DFT results

Formula	Symmetry	System	Theory	Result
Ni$_5$Al	Cmmm	uniaxially strained by -3% along [001]	MACE-MPA-0 (machine-learned potential)	lowest optical phonon at the zone centre (negative if imaginary) 156.3 cm⁻¹
Hf2VNbN4	P3m1	-	PBEsol	volume 10.4 Å³/atom